When Al$_2$ZnAg$_9$ (#123) is calculated with MGGAC, the density of states within about 0.4 eV of the Fermi level is 0.283 states/eV per atom. When SbTe (#164) is calculated with r2SCAN+rVV10, the lattice constant a is 4.301 Å and the lattice constant c is 24.25 Å. Experimentally, it has a = 4.26, c = 23.9 Å (BiSe type). When Cu substituting for Pd (11-fold site) in Pd2Ge (P31m) (1 in 18) is calculated with HSE06, the density of states within about 0.4 eV of the Fermi level is 0.157 states/eV per atom. We ran r2SCAN-L on In substituting for Mo in WMoO4 (C2/m) (1 in 6) (remark: doubtful: it includes the strain energy of another functional's geometry) and found that its substitution energy is 1.9 eV. When a platinum dopant on a palladium site in PdNbSi (#62) (site fraction 1/8) is calculated with GGA-PBEsol, the substitution energy is -0.4 eV. We ran HSE06 on a neutral N interstitial in CaFe2Al3 (Cmcm) (24-atom cell, from the pure elements) (remark: doubtful: it includes the strain energy of another functional's geometry) and found that its formation energy is -0.7 eV. We ran MACE-MPA-0 (machine-learned potential) on the (11$\bar{2}$0) surface plane of CuPdSr$_2$As$_2$ (#187) (film 8.4 angstroms in thickness) and found that its surface energy is 0.8 J/m². When Hf substituting for Y in YPdZn4 (F-43m) (1 in 4) is calculated with vdW-DF-cx (remark: doubtful: the cells may differ in a second way, such as a distortion that only some of them made, so their differences needn't come from the stated change), the density of states within about 0.4 eV of the Fermi level is 0.567 states/eV per atom. We ran HSE06 on the (001) surface plane of Mn$_4$NbP$_2$ (#136) (film 7.2 angstroms in thickness) and found that its work function is 4.2 eV. We ran r²SCAN on a neutral niobium-on-copper antisite defect in CuMoNb$_2$ (#123) (32-atom supercell, referenced to the pure elements) and found that its formation energy is 0.3 eV. We ran MACE-MPA-0 (machine-learned potential) on an antimony dopant on a zirconium site in monoclinic ZrO$_2$ (site fraction 1/16) and found that its substitution energy is 6.5 eV. We ran LDA on a ruthenium dopant on a gallium site in zinc blende GaSb (site fraction 1/16) (remark: doubtful) and found that its net spin moment of the cell is 0.419 μB and its largest spin moment on one atom is 0.171 μB. We ran GGA-PBEsol on ZnSnHfN (#63) and found that its formation energy is -0.3 eV per atom. We ran r2SCAN+rVV10 on the (0001) surface plane of Sn$_3$Ni (#176) (film 7.9 angstroms in thickness) and found that its work function is 4.2 eV. We ran EAM (force field) on Cu$_4$Au (#139) (remark: doubtful: it relaxed to a cell whose proportions differ from the given one's by over 8%; without LO-TO splitting) and found that its highest zone-center phonon frequency is 256 cm⁻¹. We ran r²SCAN on a neutral Ti vacancy (site 3 of 3) in ZrTi3C3N (R3m) (32-atom cell, from the pure elements) and found that its formation energy is 7.1 eV. We ran LDA on the (110) surface plane of GaIr$_2$Ti$_8$ (#12) (film 12.3 angstroms in thickness) and found that its density of states within about 0.2 eV of the Fermi level is 1.226 states/eV per atom. We ran LDA on WCr$_3$ (#12) and found that its calculated band gap is 0.0 eV. We ran GGA-PBEsol on the (010) surface plane of CuNiLaCa (#38) (film 5.9 angstroms in thickness) and found that its work function is 3.4 eV. We ran HSE06 on CaSr$_3$O$_4$ (#221) and found that its bulk modulus is 97 GPa. We ran HSE06 on the neutral hydrogen interstitial in Ga$_3$In$_4$Sr (#123) (supercell size: 32 atoms) and found that its density of states within about 0.4 eV of the Fermi level is 0.293 states/eV per atom. When a neutral carbon vacancy (next to 1 Si and 3 Ti) in TiSi$_2$NbC$_4$ (#156) (supercell size: 32 atoms) is calculated with GGA-PBEsol, the density of states within about 0.4 eV of the Fermi level is 0.303 states/eV per atom. When a silver dopant on a nickel site (site 1 of 4) in Ni$_4$PdPtFe$_6$ (#99) (with 25% silver) is calculated with HSE06, the density of states within about 0.4 eV of the Fermi level is 0.435 states/eV per atom, the spin polarisation near the Fermi level is -49.48 %, the net spin moment of the cell is 22.67 μB and the largest spin moment on one atom is 3.445 μB. When FeCo4Pd3B8 (P1) is calculated with HSE06, the volume is 9 Å³ per atom. We ran GGA-PBEsol on KCs$_3$Te$_2$Cl$_8$I$_4$ (#115) and found that its mean electron effective mass is 0.38 electron masses. We ran RS-DDH on a magnesium dopant on an aluminum site (site 1 of 3) in Al$_7$NAs$_6$ (#146) (site fraction 1/21) and found that its calculated widest gap near the Fermi level is 1.474 eV and its largest spin moment on one atom is 0.065 μB. When WTa$_4$C$_5$ (#12) is calculated with r²SCAN, the density of states within about 0.2 eV of the Fermi level is 0.314 states/eV per atom. We ran r2SCAN+D4 on the (110) surface plane of ZnMgS$_2$ (#122) (film 7.8 angstroms in thickness) and found that its ionization potential is 6.5 eV. We ran HSE06 on the neutral indium self-interstitial in AlIn$_5$N$_5$As (#156) (36-atom supercell, referenced to the pure elements) (remark: doubtful: it includes the strain energy of another functional's geometry) and found that its formation energy is 1.2 eV. We ran r2SCAN+SOC on a neutral Pt vacancy in Sc3Ru2Pt (P-3m1) (36-atom cell, from the pure elements) and found that its formation energy is 3.8 eV. When NiPd$_2$Te$_6$ (#162) is calculated with PET-OMat-S (machine-learned potential), the lowest optical phonon at the zone centre (negative if imaginary) is 66.62 cm⁻¹. When a (0001) film of Pd3Cu (about 9 Å thick, with Mn for the outermost Cu) is calculated with SOGGA (remark: doubtful), the density of states within about 0.2 eV of the Fermi level is 1.053 states/eV per atom.